{"formula": "CoTi2S4", "sg": "C2/m", "xc": "vdW-DF3-opt1", "density of states within about 0.2 eV of the Fermi level [states/eV per atom]": 0.575}
{"formula": "ScTi2Ga4", "sg": "I4/mmm", "case": "(101) surface plane, t_film = 4.2 Å", "xc": "PET-OMat-S (machine-learned potential)", "surface energy [J/m²]": 1.3}
{"formula": "Hf5ScRu4Ni2", "sg": "I4/mmm", "xc": "hybrid DFT (HSE06)", "density of states within about 0.4 eV of the Fermi level [states/eV per atom]": 0.451, "energy of mixing from Sc3Ru2Ni and Hf3Ru2Ni in the P4/mmm structure [meV/atom]": -20.70}
{"formula": "FeCo2Pt5Ni2", "sg": "P4/mmm", "xc": "PBEsol+DMFT", "largest lasting moment of a d shell in the paramagnet [μB]": 2.595, "largest instantaneous moment of a d shell [μB]": 2.837}
{"formula": "ZrO2", "sg": "Pca21", "measured": "ZrO2 (phase not stated): band gap = 5.8 eV (indirect)", "xc": "r2SCAN+rVV10", "calculated widest gap near the Fermi level [eV]": 4.371, "calculated gap between filled and empty levels [eV]": 4.371}
{"formula": "Cu8Ge", "sg": "I4/mmm", "case": "Mn substituting for Cu (next to 10 Cu and 2 Ge), 1 in 24", "xc": "DFT (PBEsol)", "lattice constant a [Å]": 7.635, "lattice constant c [Å]": 3.634, "mean distance from the doped site to its 12 nearest neighbours [Å]": 2.565, "change in volume per atom [%]": 0.569}
{"formula": "Ti6Ni2N", "sg": "C2/m", "case": "(100) surface plane, t_film = 5.0 Å", "xc": "DFT-LDA", "density of states within about 0.2 eV of the Fermi level [states/eV per atom]": 1.547}
{"formula": "CuGaGe3", "sg": "P3_121", "xc": "DFT (r2SCAN)", "remark": "doubtful", "energy of mixing from CuGe4 and CuGa4 in the P3121 structure [meV/atom]": -7.788}
{"formula": "Mg3Cd3S2Se4", "sg": "P3m1", "case": "Cl substituting for S (next to 4 Mg), 1 in 8", "xc": "DFT (PBEsol)", "remark": "doubtful", "substitution energy [eV]": 1.0}
{"formula": "La2Sc2Ge2N", "sg": "I4/mmm", "case": "neutral La-on-Sc antisite defect (La(Sc)), periodic cell with 35 atoms", "xc": "hybrid DFT (HSE06)", "density of states within about 0.4 eV of the Fermi level [states/eV per atom]": 0.466}
{"formula": "Mg6LaSc", "sg": "P4/mmm", "case": "W at the Sc position (W(Sc)), on 1 of 4 sublattice sites", "xc": "DFT (PBEsol)", "density of states within about 0.4 eV of the Fermi level [states/eV per atom]": 0.632}
{"formula": "CoPd5", "sg": "Cmmm", "case": "(100) surface, 7.6 Å film", "xc": "MEAM (force field)", "surface energy [J/m²]": 1.8}